Computed values

According to r2SCAN+D3(BJ), W3MoS6Se2 (Imm2) has a lattice parameter a of 3.200 Å, a lattice parameter b of 25.24 Å and a length of lattice vector c of 5.536 Å.
According to r2SCAN, Ag2Zn2TeO6 (C2/m) has a lattice parameter a of 5.334 Å, a lattice parameter b of 9.180 Å and a length of lattice vector c of 6.297 Å.